* 4H-SiC [#186], F at an interstitial site complexed with substitutional Mg on the Si site (F_i–Mg_Si), 4H polytype, charge 0, spin 1/2, on the quasi-cubic site of Si, about Cs symmetry, nucleus: Si with 4 C at 1.85 to 1.90 Å, 1.85 Å from the atom with the most spin, mean of 2 alike: hybrid DFT (HSE06) (remark: the isotropic part lacks core polarization) principal ²⁹Si hyperfine value (smallest in size) 27.7 MHz, principal ²⁹Si hyperfine value (middle in size) 28.8 MHz, principal ²⁹Si hyperfine value (largest in size) 29.5 MHz
* alpha-quartz SiO2 [#154], Na at an interstitial site complexed with substitutional B on the Si site (Na_i–B_Si), charge +1, spin 1/2, about C1 symmetry, nucleus: Si with 4 O at 1.61 to 1.62 Å, 3.82 Å from the atom with the most spin: hybrid DFT (HSE06) (remark: not fully relaxed; the isotropic part lacks core polarization) principal ²⁹Si hyperfine value (smallest in size) 0.57 MHz, principal ²⁹Si hyperfine value (middle in size) 1.90 MHz, principal ²⁹Si hyperfine value (largest in size) 2.12 MHz
* zincblende SiGe, substitutional Co on the Si site (CoSi), an ordered alloy, charge -2, spin 3/2, about Td symmetry, nucleus: Si with 4 Ge at 2.39 to 2.41 Å, 3.92 Å from the atom with the most spin, mean of 12 alike: hybrid DFT (HSE06) (remark: rough, as it's sensitive to the k-mesh; the isotropic part lacks core polarization) principal ²⁹Si hyperfine value (smallest in size) -5.03 MHz, principal ²⁹Si hyperfine value (middle in size) -5.04 MHz, principal ²⁹Si hyperfine value (largest in size) -6.66 MHz
* sapphire (Al2O3), substitutional Si on the Al site complexed with substitutional C on the O site (SiAl–CO), charge +1, spin 1, about C1 symmetry, nucleus: Si with 5 O at 1.78 to 1.92 Å and 1 C at 1.83 Å, part of the defect, 1.83 Å from the atom with the most spin: hybrid DFT (HSE06) (remark: the isotropic part lacks core polarization) principal ²⁹Si hyperfine value (smallest in size) 34.0 MHz, principal ²⁹Si hyperfine value (middle in size) 35.3 MHz, principal ²⁹Si hyperfine value (largest in size) 36.5 MHz
* Si2N2O [Cmc21], vanadium (V, which isn't a vacancy) on Si's site, charge -1, spin 1, about C1 symmetry, nucleus: Si with 1 O at 1.64 Å and 3 N at 1.67 to 1.74 Å, 3.0 Å from the atom with the most spin, mean of 2 alike: hybrid DFT (HSE06) (remark: the isotropic part lacks core polarization) principal ²⁹Si hyperfine value (smallest in size) -11.0 MHz, principal ²⁹Si hyperfine value (middle in size) -11.3 MHz, principal ²⁹Si hyperfine value (largest in size) -13.5 MHz
* diamond cubic Si [#227], Ge on a lattice site complexed with Au on a lattice site (GeSi–AuSi), charge 0, spin 3/2, about C3v symmetry, nucleus: Si with 3 Si at 2.35 Å and 1 Ge at 2.38 Å, 3.96 Å from the atom with the most spin, mean of 3 alike: hybrid DFT (HSE06) (remark: the ground state is unsure; the isotropic part lacks core polarization) principal ²⁹Si hyperfine value (smallest in size) -1.53 MHz, principal ²⁹Si hyperfine value (middle in size) -1.65 MHz, principal ²⁹Si hyperfine value (largest in size) -6.17 MHz
* HfSiO4 [#141], substitutional F on the O site complexed with substitutional Al on the Si site (FO–AlSi), charge -1, spin 1/2, about Cs symmetry, nucleus: Si with 4 O at 1.60 to 1.63 Å, 3.64 Å from the atom with the most spin, mean of 2 alike: hybrid DFT (HSE06) (remark: this charge is never the stable one; the isotropic part lacks core polarization) principal ²⁹Si hyperfine value (smallest in size) -0.15 MHz, principal ²⁹Si hyperfine value (middle in size) 0.61 MHz, principal ²⁹Si hyperfine value (largest in size) -2.78 MHz
* wurtzite AlN [P63mc], Si on Al's site next to Y on Al's site, charge 0, spin 1/2, about C1 symmetry, nucleus: Si with 4 N at 1.76 to 1.87 Å, part of the defect and with the most spin: hybrid DFT (HSE06) (remark: the isotropic part lacks core polarization) principal ²⁹Si hyperfine value (smallest in size) -66.6 MHz, principal ²⁹Si hyperfine value (middle in size) -66.7 MHz, principal ²⁹Si hyperfine value (largest in size) -124 MHz